| crystal | symmetry | functional | remark | B0 [GPa] |
|---|---|---|---|---|
| AgAl₂Zn₄ | C2/m, No. 12 | PET-OMAD-S (machine-learned potential) | - | 75 |
| AgLaMgP₂ | P3m1, No. 156 | LDA | - | 86 |
| Al₄Ir₅Mo₂Ru | I4/mmm, No. 139 | PBEsol | - | 272 |
| Al₂CdSeTe₃ | P1, No. 1 | PET-OMat-S (machine-learned potential) | - | 27 |
| C₂HfSc | P6₃/mmc, No. 194 | MACE-MPA-0 (machine-learned potential) | - | 205 |
| Au₂CuMo | P4mm, No. 99 | PBEsol | - | 199 |
| Cu₄Ir₃Pt | P4/mmm, No. 123 | PET-OMAD-S (machine-learned potential) | - | 225 |
| Ag₂GeSc | P4/mmm, No. 123 | PET-OMat-S (machine-learned potential) | - | 79 |
| Al₄Ca₃Ga₂ | P6̄2m, No. 189 | PBEsol | - | 56 |
| AlGaPd₂Te₈ | P1̄, No. 2 | r²SCAN | doubtful: this method may have relaxed the cell to another structure than the given one | 45 |
| Al₂Ga₂O₈Si | C2/m, No. 12 | PBEsol | - | 181 |
| Ni₂SiZr₂ | Immm, No. 71 | PBEsol | - | 170 |
| ordered Na₀.₅Li₁.₅Se | P4̄m2, No. 115 | LDA | - | 36 |
| YInS3 | Pnma | PBEsol | - | 71 |
| GaGe2Bi | I-42d | PET-OMat-S (machine-learned potential) | - | 41 |
| CsVCl6 | F-43m | PBEsol | - | 6 |
| Mg₂S₄SeZn₃ | R3m, No. 160 | PBEsol | - | 66 |
| chalcopyrite MgSnAs2 | I-42d | PET-OMAD-S (machine-learned potential) | - | 49 |
| Mg3ScAg4 | P4/mmm | HSE06 | - | 68 |
| CoCu₁₀Pt | C2/m, No. 12 | PBEsol | - | 180 |
| BiBr₂Cd₃Cl | Pm, No. 6 | PET-OMAD-S (machine-learned potential) | - | 17 |
| ordered Sr₀.₂₅Ca₀.₇₅Cl₂ | Pm3̄m, No. 221 | PET-OMat-S (machine-learned potential) | - | 37 |
| AuAlI4 | I-4 | PET-OMAD-S+D3(BJ) (machine-learned potential) | - | 18 |
| AgMnInS3 | P1 | PET-OMat-S (machine-learned potential) | - | 54 |
| Ag₆Al₂Ca₃Sr | R3m, No. 160 | PET-MAD-S 1.6 (machine-learned potential) | - | 51 |
| Ca₆OSn₂ | Fm3̄m, No. 225 | PBEsol | - | 44 |
| AuTa₄ | I4/m, No. 87 | EAM (force field) | doubtful: it relaxed to a cell whose proportions differ from the given one's by over 8% | 166 |
| AgAlCu₂ | P6̄m2, No. 187 | r²SCAN | - | 127 |
| GaAsS4 | I-4 | PBEsol | - | 20 |
| Ge₂HfO₈Si | Cmm2, No. 35 | PBEsol | - | 237 |
| C₄Nb₂SiTi | P3m1, No. 156 | HSE06 | - | 201 |
| Al₃As₂GaSb₂ | Pmm2, No. 25 | vdW-DF2 | - | 44 |